Simulation summary

When BeTe (F-43m) (+2.25% biaxial strain in the (001) plane) is calculated with DFT (PBEsol), the volume is 22.7 A^3/atom.